First-principles data

| compound | space group | method | remark | ΔE_f [eV atom⁻¹] |
|---|---|---|---|---|
| WRu3CoSi5 | P4mm | MACE-MPA-0 (machine-learned potential) | - | -0.42 |
| Zn2BiI | P4/mmm | PET-OMat-S (machine-learned potential) | - | -0.01 |
| intermetallic W2Ir3Zn | P4/mmm, No. 123 | DFT-PBEsol | - | -0.30 |
| intermetallic Lu3Pb7 | Cmmm, No. 65 | MACE-MPA-0 (machine-learned potential) | - | -0.23 |
| Ga2In2PSb3 | P3m1, No. 156 | DFT-PBEsol | - | -0.04 |
| K5CuSb2 (potassium copper antimonide) | R-3m, No. 166 | DFT-HSE06 | - | -0.44 |
| intermetallic Sc3Rh2Ag3 | P-62m, No. 189 | DFT-r2SCAN | - | -0.57 |
| CGe2Si11 | Imm2, No. 44 | DFT (LDA) | doubtful: it includes the strain energy of another functional's geometry | 0.14 |
| intermetallic TaRu7 | Fm-3m, No. 225 | SevenNet-0 (machine-learned potential) | - | -0.06 |
| Ca2O6SbY | Fm-3m, No. 225 | DFT-r2SCAN | - | -2.82 |
| Hg3Se2Sn2Te3 | C2/m, No. 12 | revTPSS | doubtful: it includes the strain energy of another functional's geometry | -0.19 |
| C2N4OSc2 | C2/c, No. 15 | DFT-PBEsol | - | -1.20 |
| Br2CuFeI2 | P1, No. 1 | MACE-MPA-0 (machine-learned potential) | - | -0.50 |
| Li2CdGe (lithium cadmium germanide) | Fm-3m, No. 225 | SevenNet-0 (machine-learned potential) | - | -0.28 |
| Co2IrAl4 | R-3m | MACE-MPA-0 (machine-learned potential) | - | -0.61 |
| HfFeSb | P63mc | DFT-HSE06 | doubtful: it includes the strain energy of another functional's geometry | -0.25 |
| Sc2Pt2Ge3 (scandium platinum germanide) | Cmcm, No. 63 | r²SCAN+rVV10 | doubtful: it includes the strain energy of another functional's geometry | -0.85 |
| intermetallic Ba2LiAg3Sn4 | P-4m2, No. 115 | DFT-r2SCAN | - | -0.44 |
| intermetallic Ta6AgAu | Pm-3, No. 200 | DFT-PBEsol | - | 0.08 |
| C12H4F4I2O2 | P-1, No. 2 | r²SCAN+D4 | doubtful: it includes the strain energy of another functional's geometry | -0.40 |
| Be3Mn4S6Se | R3m, No. 160 | DFT-r2SCAN | - | -1.01 |
| NbCu7 | Fm-3m | MACE-MPA-0 (machine-learned potential) | - | 0.22 |
| Al2As3Ga2P | P3m1, No. 156 | DFT-r2SCAN | - | -0.56 |
| Pd2AlSi (palladium aluminum silicide) | P21/c, No. 14 | DFT-r2SCAN | - | -0.68 |
| Pb2S3Sn4Te3 | P3m1, No. 156 | DFT-PBEsol | - | -0.38 |
| BaGdMn4O7 (barium gadolinium manganese oxide) | Cmc21, No. 36 | PBE+U | - | -2.46 |
| intermetallic WCo2Zn | P4/mmm, No. 123 | DFT-HSE06 | - | 0.39 |
| intermetallic MnFe15 | Pm-3m, No. 221 | vdW-DF2 | - | 0.01 |
| intermetallic TaWCu2Rh2 | Imm2, No. 44 | TM | doubtful: it includes the strain energy of another functional's geometry | 0.04 |
| In2GaAs3 (indium gallium arsenide) | P-4m2, No. 115 | PET-OMAD-S+D3(BJ) (machine-learned potential) | - | -0.16 |
| CdSnSi2O6 | R-3 | DFT-HSE06 | doubtful: it includes the strain energy of another functional's geometry | -2.06 |
| FePSe4 | C2/m, No. 12 | SevenNet-0 (machine-learned potential) | doubtful: it includes the strain energy of another functional's geometry | -0.08 |